[PET-MAD-S 1.6 (machine-learned potential)] V4Al5Ga [No. 2]: volume = 14.4 Å3/atom
[GGA-PBEsol] Zr2VC(11-20) surface [No. 194], 8.0 Å thick: work function φ = 2.97 eV
[r2SCAN+rVV10+SOC] Sc3Pt7Si4 [No. 2], Nb_Sc (16-fold site), substitution level 1/6 (remark: doubtful: it includes the strain energy of another functional's geometry): ΔE_sub = 2.10 eV
[r²SCAN] nickel(II) telluride(11-20) surface [No. 160], 20.7 Å thick: nearest-neighbor distance averaged over all atoms = 2.514 Å, height difference between the highest and lowest nuclei in the film = 19.47 Å, min. internuclear distance = 2.459 Å